First-principles data

Formula; System; Method; Remark; Result
Si(100)-(2×1), with one Br on each dimer atom; one impact of a neutral 25 eV Ne atom, incident along the normal, on a line that passes 0.93 Å from Br 2.1 Å above the top and 0.70 Å from Si at the top, slab at 0 K; PBEsol on r²SCAN geometries; "not checked against measurements; one trajectory, not a mean"; lasting energy change (of the relaxed slab and whatever left it, at rest, over the untouched slab and the free projectile) 5.06 eV
Cl-terminated Ge(100)-(2×1) (one Cl per dimer atom); one impact of a neutral 25 eV Ar atom, impinging along the normal 0.1 Å from the top atom (Cl), path 0.10 Å from Cl raised 2.0 Å above the top and 0.69 Å from Ge at the top, 0 K substrate; r2SCAN; "not checked against measurements; not converged with the k-mesh; one trajectory, not a mean"; lasting energy change (of the relaxed slab and whatever left it, at rest, over the untouched slab and the free projectile) 3.90 eV
α-quartz SiO2(0001), 9.7 geminal silanols/nm², after OH → Cl exchange of 9.7 per nm²; one impact of a neutral 25 eV Ar atom, θ_i = 0°, b = 1.93 Å from Cl at +0.7 Å and 0.54 Å from O at −1.4 Å relative to the top, T_slab = 0 K; r2SCAN; "not checked against measurements; a longer run might end differently; one trajectory, not a mean; too near zero to tell its sign"; lasting energy change (of the relaxed slab holding the Ar and whatever left it, at rest, over the untouched slab and the free projectile) -0.03 eV